{"compound": "amorphous SiO2 film surface with an areal OH density of 4.1/nm²", "system": "reaction O-[C4H12NSi]* + Hf(NEtMe)4 → O-Hf(NEtMe)3* + [C4H12NSi]NEtMe (Hf(NEtMe)4 = tetrakis(ethylmethylamido)hafnium) at a full inhibitor layer of bis(dimethylamino)dimethylsilane (bound by SiMe2(NMe2)2 + H* → SiC4H12N* + C2H7N; 2.1 per nm²), 1.45 nm² supercell", "method": "ωB97M-V//r²SCAN+rVV10", "remark": "not checked against measurements; one patch of a glass that a learned potential made; the separated products may be too high; the slab has a lower form", "ΔE, separated reactants → separated products [eV]": -0.27}
{"compound": "amorphous Al2O3 with 7.2 OH per nm²", "system": "reaction [C4H10O3P]* + Mo(PhEt)2 → [C4H10O3P]Mo(PhEt)* + PhEt (Mo(PhEt)2 = bis(ethylbenzene)molybdenum) at a full inhibitor layer of butylphosphonic acid (bound by BuPO3H2 + OH* → PC4H10O3* + H2O; 5.4 per nm²), less one molecule per cell,, 1.11 nm² cell", "method": "HSE06-D3(BJ)//r²SCAN+rVV10", "remark": "not checked against measurements; one patch of a glass that a learned potential made; the reference layer relaxed to a lower form; the separated products may be too high; the slab has a lower form", "ΔE, separated reactants → separated products [eV]": 2.09}